DFT results

Crystal, Symmetry, Case, Method, Remark, Result
monoclinic MgPd6Ag5, "C2/m, No. 12", "neutral palladium vacancy (VPd) (next to 7 Ag, 1 Mg and 4 Pd), 36-site supercell, all Δμ = 0 relative to the elemental phases", r2SCAN, -, E_form 1.12 eV
rhombohedral CoCu, "R-3m, No. 166", "(10-11)-oriented surface, film 8.5 angstroms in thickness", HISS, -, highest spin magnetic moment among all atomic sites 1.953 μB
rhombohedral NaYTl2Cl6, "R-3, No. 148", "(10-10)-oriented surface, film 8.7 angstroms in thickness", HISS, -, theoretical E_g 5.06 eV
A15 Nb3Ge, "Pm-3n, No. 223", "iron-for-niobium substitution (FeNb), substitution level 1/24", r2SCAN+rVV10, -, "near-Fermi-level density of states (DOS, window half-width ≈ 0.4 eV) 0.940 states/eV per atom"
orthorhombic SnGe13, "Imm2, No. 44", "neutral germanium interstitial (Ge(i)), 28-atom simulation cell, Sn-rich chemical potentials", MACE-MPA-0 (machine-learned potential), -, E_form 2.44 eV
monoclinic Y6As5Bi, "C2/m, No. 12", "(010)-oriented surface, film 12.4 angstroms in thickness", r2SCAN, -, "near-Fermi-level density of states (DOS, window half-width ≈ 0.2 eV) 0.091 states/eV per atom"
D024 TiPd3, P63/mmc, "Mo substituting for Ti (site 2 of 2), 1 in 12", r2SCAN+rVV10, doubtful: it includes the strain energy of another functional's geometry, substitution energy E_sub 3.24 eV
trigonal W2Mo4C5Si, "P3m1, No. 156", -, PET-OMat-S (machine-learned potential), -, G_H 193.1 GPa; Hill-averaged Young's modulus 481.1 GPa; elastic stiffness coefficient c11 538.3 GPa; elastic stiffness coefficient c12 192.1 GPa; elastic stiffness coefficient c13 179.7 GPa; elastic stiffness coefficient c33 666.4 GPa
tetragonal PtB, "I4/mmm, No. 139", "(100)-oriented surface, film 9.5 angstroms in thickness", HSE06, doubtful: it includes the strain energy of another functional's geometry, γ_surf 2.14 J m-2
La2RhBi4, P-4m2, "neutral Bi vacancy (site 3 of 3), 28-atom cell, from the pure elements", r2SCAN, -, E_form 2.09 eV
Au7Ag6, R-3m, -, EAM (force field), -, frequency of the lowest Γ-point optical mode (negative values denote imaginary frequencies) 24.90 cm-1
portlandite (CaH2O2), -, "neutral calcium interstitial (Ca(i)), cell size N_atoms = 45", HSE06+D3(BJ), -, theoretical widest DOS gap near the Fermi level E_F 5.012 eV; theoretical HOMO-LUMO gap 1.187 eV
tetragonal Ba8La, "I4/mmm, No. 139", "(100)-oriented surface, film 19.0 angstroms in thickness", HSE06, -, work function Φ 2.34 eV
RbKAg2Te2, P-3m1, "Mn substituting for Ag, 1 in 8", r2SCAN+rVV10, "doubtful: the moment doesn't fit the electron count, so bands are partly filled on this k-mesh", net magnetic moment of the simulation cell (spin only) 4.217 μB; highest spin magnetic moment among all atomic sites 4.014 μB
Sr2Pd2Ga, Immm, "(100) surface, 4.3 Å film", MACE-MPA-0 (machine-learned potential), -, γ_surf 0.60 J m-2
tetragonal TiNbCN, "P4mm, No. 99", "neutral niobium vacancy (VNb) (next to 1 C and 5 N), cell size N_atoms = 32", r2SCAN, -, "near-Fermi-level density of states (DOS, window half-width ≈ 0.4 eV) 0.346 states/eV per atom"
In4PAs3, R-3m, "neutral In vacancy (next to 6 As), 32-atom cell", EV93, -, "near-Fermi-level density of states (DOS, window half-width ≈ 0.4 eV) 0.523 states/eV per atom"
Zr3Te, -, "(110) slab, approximately 10 Å thick, with Se on the outermost Te sites", LDA, -, work function Φ 4.08 eV
Ti4N5, I4/m, "V substituting for Ti, 1 in 16", HSE06, -, "near-Fermi-level density of states (DOS, window half-width ≈ 0.4 eV) 0.189 states/eV per atom"
orthorhombic Ru3PtAl4, "Pmmm, No. 47", "silicon-for-aluminum substitution (SiAl) (next to 6 Al and 8 Ru), substitution level 1/16", HSE06, -, "near-Fermi-level density of states (DOS, window half-width ≈ 0.4 eV) 0.242 states/eV per atom"
ZrTi2V2N5, I4/mmm, -, MACE-MPA-0 (machine-learned potential), -, mean atomic volume 9.9 Å^3/atom
orthorhombic ordered PbSe0.4Te0.6, "Immm, No. 71", "(100)-oriented surface, film 4.4 angstroms in thickness", PBEsol, "doubtful: the cells may differ in a second way, such as a distortion that only some of them made, so their differences needn't come from the stated change", E_vac − E_VBM 4.52 eV
rhombohedral Zr6Ti12O, "R-3m, No. 166", "(11-20)-oriented surface, film 9.0 angstroms in thickness", r2SCAN, -, γ_surf 1.88 J m-2
rhombohedral Sr4In2Ga, "R-3m, No. 166", -, PBEsol, without LO-TO splitting, ω_max(Γ) 117 cm-1
LaY4Al5, P4/mmm, "neutral Y vacancy (site 2 of 2), 40-atom cell", r2SCAN, -, mean radial displacement of the defect's first coordination shell (positive outward) -0.396 Å; maximum host-atom displacement Δr_max 0.434 Å
Au2AgZn4, R-3m, "(0001) surface, 20.7 Å film", HSE06, -, "near-Fermi-level density of states (DOS, window half-width ≈ 0.2 eV) 0.242 states/eV per atom"
rhombohedral NaAlPb2O6, "R3, No. 146", "palladium-for-sodium substitution (PdNa), substitution level 1/4", HSE06, doubtful: it includes the strain energy of another functional's geometry, substitution energy E_sub 3.16 eV
NiCuTe, F-43m, "(110) surface, 10.2 Å film", r2SCAN, -, work function Φ 4.84 eV
tetragonal La3RhSe2, "I4/mmm, No. 139", "(100)-oriented surface, film 8.5 angstroms in thickness", HSE06, doubtful, "near-Fermi-level density of states (DOS, window half-width ≈ 0.2 eV) 0.430 states/eV per atom"
orthorhombic NbSn, "Cmcm, No. 63", "(001)-oriented surface, film 4.4 angstroms in thickness", HSE06, -, "near-Fermi-level density of states (DOS, window half-width ≈ 0.2 eV) 0.661 states/eV per atom"
Sc2RuCo, P4/mmm, "(110) surface, 4.4 Å film", r2SCAN, -, total magnetic moment per atom 0.34 μB/atom
orthorhombic SrFe2In3, "Cmcm, No. 63", "copper-for-iron substitution (CuFe), substitution level 1/8", HSE06, not the ground state, "near-Fermi-level density of states (DOS, window half-width ≈ 0.4 eV) 0.281 states/eV per atom; near-E_F spin polarization -20.67 %; net magnetic moment of the simulation cell (spin only) 20.5 μB; highest spin magnetic moment among all atomic sites 3.323 μB"